With DFT (r2SCAN), we obtain for NaAg2AlCl6 (R3) (+1.6% biaxial strain in the (10-10) plane) an average volume per atom of 22.6 Å3/atom. With DFT (PBEsol), we obtain for Ba2NiAl intermetallic (R3m, rhombohedral) an average volume per atom of 34.7 Å3/atom. With PET-OMat-S+D3(BJ) (machine-learned potential), we obtain for Ga2SeS (R3m, rhombohedral) ((0001) plane strained biaxially by +2%, remaining dimensions unchanged) a frequency of the lowest Γ-point optical mode (negative values denote imaginary frequencies) of 56.23 1/cm. Calculations on C2H4N2S2 (P21/c, monoclinic) with HSE06+D3 yield a unit-cell parameter a of 3.986 Å, a b of 7.835 Å, a unit cell dimension c of 8.403 Å, a mass density of 1.596 g/cm^3, a ⟨d_NN⟩ of 1.175 Å and a cell angle beta (conventional cell) of 107.6 degrees. With MACE-MPA-0 (machine-learned potential), we obtain for barium ruthenium oxide (Ba2Ru3O8) (C2/m, monoclinic) a formation enthalpy of -1.70 eV atom⁻¹. With PET-OMat-S (machine-learned potential), we obtain for lutetium platinum germanide (LuPt2Ge2) (I4/mmm, tetragonal) a highest zone-center phonon frequency of the computed cell of 280.2 1/cm. With N12, we obtain for Mg5NiIn (P4/mmm) a mean density of states in a window of roughly ±0.2 eV centred on E_F of 0.381 states/eV per atom. Calculations on calcium copper arsenide (CaCu6As2) (P4/mmm, tetragonal) with revTPSS yield a mean density of states in a window of roughly ±0.2 eV centred on E_F of 0.323 states/eV per atom.